[DFT-PBEsol] Ti3TaGa2N2 (P3m1, No. 156), Ti-site Mn (site 2 of 3), 1 in every 12 substituted: substitution energy = 2.2 eV
[DFT-r2SCAN] Ga2Te5 (I4/m), Na substituting for Te (4-fold site), 1 in 20: substitution energy = -1.0 eV
[DFT-PBEsol] Ga7Te10 (R32, No. 155), Te-site Mo (site 2 of 5), 1 in every 20 substituted: substitution energy = 4.4 eV
[rMS-RPBEl] Ca2PtGe2 (C2/m, No. 12), Ge-site Pb (4-fold site), 1 in every 12 substituted (remark: doubtful: it includes the strain energy of another functional's geometry): substitution energy = 0.7 eV